Calculated properties

Formula  Symmetry  Case  Method  Remark  DOS near EF (about ±0.2 eV) [states/eV per atom]
Nb4AlGeC2  P-6m2  (11-20) surface, 6.3 Å film  rev-vdW-DF2  doubtful  0.607